Computed values

Na3ZrSbO6 (R-3c, #167)
functional: r2SCAN
calculated density: 4.25 g/cm3
energy relative to the most stable decomposition products: 196 meV per atom
energy of cohesion: 4.75 eV atom⁻¹

ordered PtAs1.5P0.5 (R-3, #148)
functional: r2SCAN
remark: without LO-TO splitting
highest optical phonon frequency at Γ: 425 cm^-1

LiCa2Si2 (P4/mbm)
functional: anisotropic Eliashberg theory in r²SCAN
r2SCAN superconducting critical temperature from the anisotropic Eliashberg equations: 0.0 K

BaRu2Ge2 (Fddd, #70)
functional: r2SCAN
⟨ε2^inter⟩ (λ = 800–2500 nm): 23.6
average C_abs/V of a small sphere in water (λ = 700–1350 nm): 6.4 μm² per μm³
average C_abs/V of a small sphere in water (λ = 400–700 nm): 17.5 μm² per μm³